Computed values

When the (110) surface of Pd2AgSb (Fm-3m) (6.8 Å film) is calculated with mBEEF, the theoretical E$_{gap}$ is 0.00 eV. We ran DFT-HSE06 on a S substitutional on Se (S$_{Se}$) (site 2 of 3) in monoclinic Ba$_2$GeSe$_4$ (P2$_1$/m) (1 out of 16) and found that its theoretical maximum bandgap in the neighbourhood of the Fermi energy is 2.481 eV and its theoretical E$_{LUMO}$ − E$_{HOMO}$ is 2.481 eV. We ran DFT-HSE06 on the (100) surface of tetragonal Y$_4$BiTe$_3$ (I4/mmm) (12.2 Å thick layer) and found that its average DOS within approximately ±0.2 eV of the Fermi level is 0.428 states/eV per atom. When Ga substituting for S in Ag2SO3 (P21/c) (1 in 8) is calculated with DFT-r2SCAN, the a is 4.572 angstrom, the b lattice parameter is 7.884 angstrom, the lattice constant c is 10.56 angstrom, the doped-site bond distance d$_{avg}$, averaged over the 3 nearest neighbours is 1.788 angstrom and the volumetric strain based on volume per atom is 0.364 %. When the (100) surface of BaCuCoF6 (C2) (5.6 Å film) is calculated with DFT-PBEsol, the average nearest-neighbor distance is 1.959 angstrom, the film thickness t from the outermost nuclear positions is 4.559 angstrom and the minimum nearest-neighbour distance is 1.837 angstrom. When orthorhombic PdAu$_2$In$_6$ (Immm) is calculated with DFT-PBEsol (remark: without LO-TO splitting), the top zone-centre optical mode is 169 cm⁻¹. We ran DFT-PBEsol on tetragonal Pt$_5$PdZn$_4$ (P4/mmm) (remark: without LO-TO splitting) and found that its top zone-centre optical mode is 223 cm⁻¹. When a Cr substitutional on Cu (Cr$_{Cu}$) in monoclinic H$_2$CuSe$_2$O$_6$ (P2$_1$/c) (1 out of 4) is calculated with DFT-r2SCAN (remark: not the ground state), the a is 5.708 angstrom, the b lattice parameter is 7.454 angstrom, the lattice constant c is 8.145 angstrom, the doped-site bond distance d$_{avg}$, averaged over the 4 nearest neighbours is 1.965 angstrom and the volumetric strain based on volume per atom is -1.838 %.